Calculated properties

1. Ti4ZnGa5 (space group P4/m): isotropic Eliashberg theory in r2SCAN superconducting temperature by isotropic Eliashberg theory in r2SCAN 0.0 K
2. Ti6N5 (space group C2/m): isotropic Eliashberg theory in r2SCAN superconducting temperature by isotropic Eliashberg theory in r2SCAN 3.1 K
3. TiAsTe (space group Immm, No. 71): isotropic Eliashberg theory in r2SCAN superconducting temperature by isotropic Eliashberg theory in r2SCAN 0.0 K